Task: estimate the HSE06 with spin-orbit coupling result for Rb3PbO (space group R-3m).
Answer: excess of the least direct gap over the band gap by HSE06 with spin-orbit coupling 0.05 eV, narrowing of HSE06's band gap by spin-orbit coupling -0.46 eV and band gap by HSE06 without spin-orbit coupling 0.00 eV

Q: What does HSE06 with spin-orbit coupling give for Ag3AuTe2 (space group I4132)?
A: The excess of the least direct gap over the band gap by HSE06 with spin-orbit coupling is 0.03 eV and the narrowing of HSE06's band gap by spin-orbit coupling is 0.08 eV.